Computed values

1. A-type La2O3, Y-for-La substitution paired with an O vacancy (Y_La–V_O), charge -1, spin 1/2, on the O site with 6 La at a mean 2.73 Å, about C1 symmetry, nucleus: Y with 6 O at 2.22 to 3.05 Å, part of the defect, 5.19 Å from the atom with the most spin: HSE06 (remark: this charge is never the stable one; the defect's images may have set the spin's place) net spin on the atom (in its Voronoi cell) 0.078 electrons, net s spin on the atom (in its PAW sphere) 0.001 electrons, net p spin on the atom (in its PAW sphere) 0.008 electrons, net d spin on the atom (in its PAW sphere) 0.049 electrons, net f spin on the atom (in its PAW sphere) 0.003 electrons
2. the gas-phase dissociation AlCl3(thf) → AlCl3 + THF, thf: tetrahydrofuran: CCSD(T)//ωB97X-D3(BJ) (remark: not checked against measurements) bond dissociation energy at 0 K 1.62 eV
3. amorphous InGaZnO4 with 6.9 OH per nm², Si atom (in ClH2OSi; bonded to H, O and Cl, and to O of the surface) of the adsorbed product of the step O-SiHCl2* + H2O → O-SiHCl(OH)* + HCl (earlier: SiHCl3 binds at O-H and loses Cl as HCl), coverage 0.86 per nm²: r²SCAN+rVV10 (remark: one small patch, and a learned potential made the glass; the surface is metastable, as it has a lower form; the product may have lower forms) bond length Si-H 1.47 Å, bond length Si-O 1.60 Å, bond length Si-Cl 2.12 Å, bond length Si-O (to the surface) 1.60 Å, height above the adsorbate-free surface's top heavy atom 0.8 Å
4. silicon dangling bond with two N neighbors and one O neighbor, near the interface between Si(001) and Si4O5N2, 1.9 Å into the amorphous Si4O5N2 from interface 1, total charge 0, reaction: Si-Cl + H2O → Si-OH + HCl: HISS (remark: one path at one site in one model; more than one step, with one saddle converged; not checked against measurements) forward barrier 1.84 eV, reverse barrier 2.24 eV